{"compound": "Ca6SnGeO2", "space_group": "P4/mmm, no. 123", "system": "ε_biax = +2.4% in the (001) plane", "method": "PBE+D3(BJ)", "E(ε) − E(0) [meV atom⁻¹]": 9.865, "⟨σ∥⟩ (tension positive) [GPa]": 3.017}
{"compound": "W4GaS8", "space_group": "F-43m, no. 216", "system": "ε_biax = +1.5% in the (001) plane", "method": "GFN1-xTB (tight binding)", "E(ε) − E(0) [meV atom⁻¹]": -0.326, "⟨σ∥⟩ (tension positive) [GPa]": 1.431}
{"compound": "NiSi2", "space_group": "I4/mcm", "system": "+0.8% biaxial strain in the (001) plane", "method": "MACE-MPA-0 (machine-learned potential)", "E(ε) − E(0) [meV atom⁻¹]": 1.918, "⟨σ∥⟩ (tension positive) [GPa]": 3.022}
{"compound": "Cd2HgSTe2", "space_group": "Imm2", "system": "+1.6% uniaxial strain along [001]", "method": "r2SCAN", "E(ε) − E(0) [meV atom⁻¹]": 0.536, "stress along the uniaxial loading direction (positive for tension) [GPa]": 0.377}
{"compound": "cubic BaTiO3", "space_group": "Pm-3m, no. 221", "system": "-3.6% [110] uniaxial strain, lateral dimensions fixed", "method": "r2SCAN", "E(ε) − E(0) [meV atom⁻¹]": 19.33, "stress along the uniaxial loading direction (positive for tension) [GPa]": -14.06}
{"compound": "CuAlAsCl", "space_group": "R3m, no. 160", "system": "ε_biax = -1.2% in the (0001) plane", "method": "PET-OMat-S (machine-learned potential)", "E(ε) − E(0) [meV atom⁻¹]": 2.228, "⟨σ∥⟩ (tension positive) [GPa]": -1.364}
{"compound": "Hf2Ni3Si4", "space_group": "Cmce", "system": "+1% biaxial strain in the (001) plane", "method": "PET-MAD-S 1.6 (machine-learned potential)", "E(ε) − E(0) [meV atom⁻¹]": 2.604, "⟨σ∥⟩ (tension positive) [GPa]": 3.088}
{"compound": "In2AlGaAs4", "space_group": "Pm, no. 6", "system": "+1.5% strain applied along the [100] axis", "method": "SevenNet-l3i5 (machine-learned potential)", "E(ε) − E(0) [meV atom⁻¹]": 1.276, "stress along the uniaxial loading direction (positive for tension) [GPa]": 1.038}
{"compound": "NbAs", "space_group": "I41md, no. 109", "system": "+3% strain applied along the [100] axis", "method": "PBEsol", "E(ε) − E(0) [meV atom⁻¹]": 8.703, "stress along the uniaxial loading direction (positive for tension) [GPa]": 5.431}
{"compound": "cubic KNbO3", "system": "-1.2% strain applied along the [111] axis", "method": "LDA", "E(ε) − E(0) [meV atom⁻¹]": 1.454, "stress along the uniaxial loading direction (positive for tension) [GPa]": -3.097}
{"compound": "In5Ga3N8", "space_group": "P-4, no. 81", "system": "+1% (001) biaxial strain, out-of-plane dimension fixed", "method": "GFN1-xTB (tight binding)", "E(ε) − E(0) [meV atom⁻¹]": 1.768, "⟨σ∥⟩ (tension positive) [GPa]": 1.796}
{"compound": "NbMoCN", "space_group": "P3m1, no. 156", "system": "ε_biax = -2.4% in the (0001) plane", "method": "PET-MAD-S 1.6 (machine-learned potential)", "E(ε) − E(0) [meV atom⁻¹]": 17.59, "⟨σ∥⟩ (tension positive) [GPa]": -10.80}
{"compound": "tsumoite (BiTe)", "system": "+2.4% (0001) biaxial strain, out-of-plane dimension fixed", "method": "LDA", "E(ε) − E(0) [meV atom⁻¹]": 11.90, "⟨σ∥⟩ (tension positive) [GPa]": 2.268}
{"compound": "Sc2In2GaN5", "space_group": "Cm, no. 8", "system": "+4.5% [100]/[010] shear strain", "method": "PBEsol", "E(ε) − E(0) [meV atom⁻¹]": 4.633, "shear stress component [GPa]": 2.557}
{"compound": "AlPO4", "space_group": "I-4", "system": "+2% biaxial strain in the (001) plane, other dimensions held", "method": "PBEsol", "E(ε) − E(0) [meV atom⁻¹]": 1.490, "⟨σ∥⟩ (tension positive) [GPa]": 0.747}
{"compound": "Ba2SnTiO6", "space_group": "Fm-3m, no. 225", "system": "-1% strain applied along the [110] axis", "method": "PET-MAD-S 1.6 (machine-learned potential)", "E(ε) − E(0) [meV atom⁻¹]": 1.151, "stress along the uniaxial loading direction (positive for tension) [GPa]": -2.766}
{"compound": "Nb6As5P", "space_group": "C2, no. 5", "system": "ε_biax = +3% in the (001) plane", "method": "PBE", "E(ε) − E(0) [meV atom⁻¹]": 33.54, "⟨σ∥⟩ (tension positive) [GPa]": 9.796}
{"compound": "PbGeSi14", "space_group": "P-42m, no. 111", "system": "ε_biax = +1% in the (100) plane", "method": "PBEsol", "E(ε) − E(0) [meV atom⁻¹]": 1.772, "⟨σ∥⟩ (tension positive) [GPa]": 1.401}
{"compound": "defect chalcopyrite CdGa2Se4", "system": "ε_biax = -2% in the (001) plane", "method": "PET-OMat-S+D3(BJ) (machine-learned potential)", "E(ε) − E(0) [meV atom⁻¹]": 2.776, "⟨σ∥⟩ (tension positive) [GPa]": -0.893}
{"compound": "Sc2ZnPb", "space_group": "P4/mmm, no. 123", "system": "+4.5% strain applied along the [100] axis", "method": "PET-OMat-S (machine-learned potential)", "E(ε) − E(0) [meV atom⁻¹]": 1.246, "stress along the uniaxial loading direction (positive for tension) [GPa]": 0.066}
{"compound": "rock-salt SnSe", "space_group": "Fm-3m", "system": "+1.5% uniaxial strain along [001]", "method": "PBEsol", "E(ε) − E(0) [meV atom⁻¹]": 2.309, "stress along the uniaxial loading direction (positive for tension) [GPa]": 2.001}
{"compound": "WMo2N3", "space_group": "P-6m2, no. 187", "system": "+2% (11-20) biaxial strain, out-of-plane dimension fixed", "method": "r2SCAN", "remark": "doubtful", "E(ε) − E(0) [meV atom⁻¹]": 21.98}
{"compound": "CdZnSnO4", "space_group": "Imma, no. 74", "system": "ε_biax = -0.8% in the (010) plane", "method": "PET-MAD-S 1.6 (machine-learned potential)", "E(ε) − E(0) [meV atom⁻¹]": 1.187, "⟨σ∥⟩ (tension positive) [GPa]": -1.873}
{"compound": "GaBAsP", "space_group": "R3m, no. 160", "system": "-0.75% strain applied along the [1-100] axis", "method": "r2SCAN+rVV10", "E(ε) − E(0) [meV atom⁻¹]": 0.588, "stress along the uniaxial loading direction (positive for tension) [GPa]": -1.483}